First-principles data

When Mo1 S3 Ta1 Te1 (space group P3m1) is calculated with PBE+D3(BJ), the V/N is 19.1 A^3/atom.
When C2 Os1 V1 (space group Pnma) is calculated with DFT-PBE, the V/N is 10.2 A^3/atom.
We ran GFN1-xTB (tight binding) on As2 Ga4 P3 Sb1 (space group Cm) ((001) biaxial strain, ε = -1%) and found that its V/N is 23.6 A^3/atom.
We ran PET-MAD-S 1.6 (machine-learned potential) on ordered Hf₀.₅Zr₀.₅N (space group P-6m2) (+1.2% uniaxial strain parallel to [0001]) and found that its strain energy E_s is 2.667 meV/atom and its σ (uniaxial, tension positive) is 5.834 GPa.
When Li2 Mn1 O8 V3 (space group R3m) is calculated with WC, the net magnetization is 0.57 Bohr magnetons per atom.
We ran vdW-DF2 on Cd1 O2 Sn1 (space group P4mm) and found that its enthalpy of formation is -1.22 eV per atom.
We ran PBE+D3(BJ) on Nb1 S4 Te4 W3 (space group P3m1) ((0001) biaxial strain, ε = +2.4%) and found that its theoretical electronic band gap is 0.00 eV.
We ran PW91 on Sc2YN3 (space group P-3m1) and found that its electronic DOS in a window of about ±0.2 eV centered on the Fermi energy is 0.023 states/eV per atom.
When Al2 Hf3 N2 Zr3 (space group Amm2) is calculated with PET-OMat-S (machine-learned potential), the V/N is 17.2 A^3/atom.
We ran PET-OMat-S (machine-learned potential) on Ba2RuSnO6 (space group P4/mmm) (+2% uniaxial strain along [100]) and found that its V/N is 14.2 A^3/atom.
When Pb3 S2 Se1 (space group P-3m1) ((0001)-plane biaxial strain: +1.6%, cell clamped out of plane) is calculated with DFT (LDA), the mean nearest-neighbour distance is 2.977 Å, the shortest S–X distance (X in the first shell) is 2.963 Å and the distance from sulfur to the furthest atom in its first coordination sphere is 2.965 Å.
We ran PET-OMat-S (machine-learned potential) on B2 silver fluoride ((001) biaxial strain, ε = +2%) (remark: without LO-TO splitting) and found that its highest-frequency Γ mode without LO–TO splitting is 113 cm^-1. Experimentally, unstrained AgF (Fm-3m) has a zone-centre TO phonon of 176 cm⁻¹ (low temperature).
When B1 Ga1 N1 P1 (space group P-6m2) is calculated with DFT (LDA), the enthalpy of formation is -0.08 eV per atom.
When Eu1 Ge3 Ni2 (space group I4/mmm) is calculated with PBE+U, the net magnetization is 1.20 Bohr magnetons per atom.
We ran PBE+U on Ba1 Cr1 Ni1 O4 (space group Pmmn) and found that its V/N is 13.8 A^3/atom.
We ran DFT-PBEsol on Hf4 N7 Zr3 (space group R-3m) (-0.5% uniaxial strain parallel to [0001]) and found that its V/N is 11.5 A^3/atom.
We ran DFT (LDA) on Ru1 Ta1 (space group P4/mmm) ((001)-plane biaxial strain: +2%, cell clamped out of plane) and found that its theoretical electronic band gap is 0.00 eV.
We ran DFT (LDA) on B2 IrAl (space group Pm-3m) (-3% strain along the [111] axis, no transverse cell relaxation) and found that its frequency of the lowest Γ-point optical mode (negative values denote imaginary frequencies) is 299.3 cm^-1.
We ran revPBE+D3(BJ) on Ga3P2As (space group P3m1) and found that its V/N is 21.2 A^3/atom.
We ran PET-OMAD-S (machine-learned potential) on Al10 Co2 Cu2 Ir1 (space group P4mm) ((001) biaxial strain, ε = +1%) and found that its strain energy E_s is 1.892 meV/atom and its average of the two in-plane principal stresses (tension taken as positive) is 1.864 GPa.
When Al1 In4 P2 Sb3 (space group Imm2) ((001) biaxial strain, ε = +1%) is calculated with DFT (LDA), the strain energy E_s is 1.327 meV/atom and the average of the two in-plane principal stresses (tension taken as positive) is 0.727 GPa.
We ran HSE06@PBE on SnSi5C6 (space group Cm) (+1.5% uniaxial strain along [001]) and found that its theoretical min. direct gap is 3.322 eV.
We ran DFT-PBEsol on Al3 Ga1 O8 Zn2 (space group R-3m) and found that its crystal density is 5.000 g/cm3, its mean nearest-neighbour distance is 1.930 Å, its a-axis lattice constant is 5.750 Å, its lattice parameter c is 14.24 Å and its mean bond length between the Ga site and its 6 nearest neighbours is 1.984 Å.
When ordered KBr₀.₇₅Cl₀.₂₅ (space group Im-3m) is calculated with WC, the m_e* is 0.33 m₀.